First-principles data

PBEsol run on AlZn2SrSi [I4mm] finished: bulk modulus K = 66 GPa
PBEsol run on AlTaB (001) surface [Cmcm], 7.7 Å thick finished: workfunction = 4.18 eV
PBEsol run on HfBe2 [Cmmm] finished: atomic volume = 12.8 Å³/atom
r2SCAN+D3(BJ) run on ReMo2S5Te [Cm], sheet, 1-layer finished: near-Fermi-level density of states (DOS, window half-width ≈ 0.2 eV) = 0.428 states/eV per atom
HSE06 run on ZnCa [Cmcm], neutral vacant Zn site, Ca-rich case, periodic cell with 24 atoms (remark: doubtful: it includes the strain energy of another functional's geometry) finished: defect formation energy = 0.29 eV
MACE-MPA-0 (machine-learned potential) run on Hg2CdS3 [Cm], neutral vacant Hg site, 30-atom supercell, referenced to the pure elements finished: defect formation energy = 1.81 eV
r2SCAN run on SnPb4S5 [C2/m] (remark: doubtful) finished: direction-averaged hole mass mh (harmonic mean) = 0.122 m_0
PET-MAD-S 1.6 (machine-learned potential) run on Y2ZnGa3 [P3m1] finished: arithmetic mean of the Voigt and Reuss shear moduli = 46.54 GPa, modulus of elasticity (Hill average) = 114.3 GPa, C11 = 151.2 GPa, C12 = 34.33 GPa, C13 = 54.98 GPa, C33 = 72.10 GPa
HSE06 run on Ga2AgLa2 [C2/m], neutral vacant La site (11-fold site), supercell size: 30 atoms finished: near-Fermi-level density of states (DOS, window half-width ≈ 0.4 eV) = 0.609 states/eV per atom
SevenNet-0 (machine-learned potential) run on Ru2CoNi2Al3 [R3m], (11-20) surface, 6.1 Å film finished: surface energy per unit area = 1.87 J/m²
MACE-MPA-0 (machine-learned potential) run on Ba2SrAg [R3m], neutral Sr vacancy, 28-atom cell, from the pure elements finished: defect formation energy = 0.87 eV
r2SCAN run on germanium(IV) selenide [I-42d], Sn-on-Ge substitution, 1 out of 10 finished: substitutional energy = -0.19 eV
HISS run on RuLaBa2O6 [R-3], Cl-on-O substitution, 1 out of 18 (remark: not the ground state) finished: calculated ε(lowest unoccupied) − ε(highest occupied) = 1.300 eV, net spin magnetic moment per cell = 8 μB, max. atomic spin moment ms = 2.019 μB
PBEsol run on MgSc5Ir4 [P4/mmm], (110) surface, 8.9 Å film finished: workfunction = 3.96 eV
r2SCAN run on Mg2BaS3 (010) surface [Immm], 12.9 Å thick finished: IP = 4.93 eV
BEEF-vdW run on V2HfP [Cmcm] (remark: doubtful: it includes the strain energy of another functional's geometry) finished: enthalpy of formation = -0.79 eV per atom
PET-OMat-S+D3(BJ) (machine-learned potential) run on HfS2Br2 [C2/m], sheet, 1-layer finished: cleavage energy Ecl = 0.25 J/m²
PBEsol run on GaAl3As3Sb [P3m1], neutral As vacancy (next to 3 Al and 1 Ga), 32-atom cell, from the pure elements finished: defect formation energy = 3.53 eV
HSE06 run on MgPb2SnSe4 [C2/m] finished: calculated VBM–CBM gap = 0.73 eV
SevenNet-l3i5 (machine-learned potential) run on AlW4 [I4/m] finished: atomic volume = 16.0 Å³/atom
GAM run on Sn5NiY3 [P31m] finished: near-Fermi-level density of states (DOS, window half-width ≈ 0.4 eV) = 0.586 states/eV per atom
PBEsol run on Ni2Fe2Mn [R-3m], Ga-on-Fe substitution, 1 out of 14 finished: substitutional energy = -0.89 eV
SCAN+rVV10 run on Zn5MgO6 [Pm], neutral vacant Zn site (site 2 of 5), 24-atom supercell, referenced to the pure elements (remark: doubtful: it includes the strain energy of another functional's geometry) finished: defect formation energy = 6.01 eV
r2SCAN+SOC run on Hf3Zr6N [Cmc21], F substituting for N, 1 in 4 (remark: doubtful: it includes the strain energy of another functional's geometry) finished: substitutional energy = -0.02 eV